Cs–Pt pair (neutral atoms, isolated), lowest-lying state found, measured from the free-atom dissociation limit; scalar-relativistic MP2 (remark: not checked against measurements; less sure, as one determinant describes the pair poorly); interaction energy (0.8 Å apart) 886.8 eV; interaction energy (0.9 Å apart) 554.2 eV
CH(Si)CHCHCHCH ring adsorbed on the Si-terminated (011) face of RhSi in the MnP structure (cell setting b < a < c); rev-vdW-DF2; net Bader charge on the adsorbate -0.61 e; work function change on adsorption (one adsorbate per 1.58 nm²) -0.38 eV; highest harmonic wavenumber of the adsorbate 3102 cm-1